{"compound": "rock-salt CdTe", "space_group": "Fm-3m", "method": "GGA-PBE", "N(E) within ~0.4 eV of EF [states/eV per atom]": 0.366}
{"compound": "Ga6P5As", "space_group": "P3m1", "system": "neutral As interstitial, 36-atom cell", "method": "r²SCAN", "calculated energy separation between the highest filled and lowest empty states [eV]": 0.000}